Calculated properties

NiO2 in P2/m; r2SCAN with the gap of HSE06, with independent particles; film extinction coefficient at 365 nm 2.12; real part of the film's complex refractive index at 365 nm 3.94
Sr2AuSi3 in Fmmm; r2SCAN, with independent particles; film extinction coefficient at 365 nm 2.26; real part of the film's complex refractive index at 365 nm 2.91
NbMoSi4 in P4/mmm; r2SCAN, with independent particles; film extinction coefficient at 365 nm 2.39; real part of the film's complex refractive index at 365 nm 4.15
Ru3OsGa4Al4 in P4mm; r2SCAN, with independent particles; film extinction coefficient at 365 nm 2.48; real part of the film's complex refractive index at 365 nm 4.04
La6Al14Sn18Ge2Sb19 in P-3m1; r2SCAN, with independent particles; film extinction coefficient at 365 nm 2.50; real part of the film's complex refractive index at 365 nm 3.73
HfIr3H in R3m; r2SCAN, with independent particles; film extinction coefficient at 365 nm 2.87; real part of the film's complex refractive index at 365 nm 4.19
Zr2OsPtSb2 in P-4m2; r2SCAN with the gap of HSE06, with independent particles; film extinction coefficient at 365 nm 2.77; real part of the film's complex refractive index at 365 nm 4.43
Rh3Ir5Sb8Se6S2 in R3; r2SCAN with the gap of HSE06, with independent particles; film extinction coefficient at 365 nm 2.48; real part of the film's complex refractive index at 365 nm 3.98
Al2Te5 in I4/m; r2SCAN+rVV10 with the gap of HSE06, with independent particles; film extinction coefficient at 365 nm 2.33; real part of the film's complex refractive index at 365 nm 2.89
Sb4TeSe5 in P21/m; r2SCAN+rVV10 with the gap of HSE06, with independent particles; film extinction coefficient at 365 nm 3.45; real part of the film's complex refractive index at 365 nm 3.46
Ni2ZnAl in Fm-3m; r2SCAN, with independent particles; film extinction coefficient at 365 nm 1.41; real part of the film's complex refractive index at 365 nm 2.57
ZrPtGe in F-43m; r2SCAN with the gap of HSE06, with independent particles; film extinction coefficient at 365 nm 3.56; real part of the film's complex refractive index at 365 nm 4.43
NiPtRhIrO6 in R3; r2SCAN+U with the gap of HSE06, with independent particles; film extinction coefficient at 365 nm 2.12; real part of the film's complex refractive index at 365 nm 3.17
Ca9In3O2 in P-3m1; r2SCAN, with independent particles; film extinction coefficient at 365 nm 1.73; real part of the film's complex refractive index at 365 nm 1.56
Nb6SnBi in Pm-3; r2SCAN, with independent particles; film extinction coefficient at 365 nm 3.15; real part of the film's complex refractive index at 365 nm 2.85
Dy12Pb4B3C in Im-3m; r2SCAN, with independent particles; film extinction coefficient at 365 nm 2.92; real part of the film's complex refractive index at 365 nm 3.29
TiOS in P213; r2SCAN+U with the gap of HSE06, with independent particles; film extinction coefficient at 365 nm 1.00; real part of the film's complex refractive index at 365 nm 4.29
Hf2Ni2AlAs in I-42d; r2SCAN with the gap of HSE06, with independent particles; film extinction coefficient at 365 nm 2.62; real part of the film's complex refractive index at 365 nm 3.83
NdCuO3 in R-3c; r2SCAN+U with the gap of HSE06, with independent particles; film extinction coefficient at 365 nm 2.28; real part of the film's complex refractive index at 365 nm 1.94
Zr5Ge3 in P63/mcm; r2SCAN, with independent particles; film extinction coefficient at 365 nm 2.17; real part of the film's complex refractive index at 365 nm 2.57
W6Mo in R-3m; r2SCAN+D4, with independent particles; film extinction coefficient at 365 nm 2.98; real part of the film's complex refractive index at 365 nm 3.40
Li2InGa2Ge2As in P3m1; r2SCAN+rVV10 with the gap of HSE06, with independent particles; film extinction coefficient at 365 nm 2.52; real part of the film's complex refractive index at 365 nm 3.86
half-Heusler MgAgSb; r2SCAN, with independent particles; film extinction coefficient at 365 nm 3.93; real part of the film's complex refractive index at 365 nm 3.03
Co5B16 in Pmma; r2SCAN, with independent particles; film extinction coefficient at 365 nm 1.89; real part of the film's complex refractive index at 365 nm 2.76